{"formula": "Al2TiLa5C2", "sg": "No. 139", "xc": "PET-MAD-S 1.6 (machine-learned potential)", "remark": "doubtful: the cell and its end members may not have kept one structure", "Ti3AlC–La3AlC mixing energy (Pm-3m endmembers as reference) [meV atom⁻¹]": 110.2}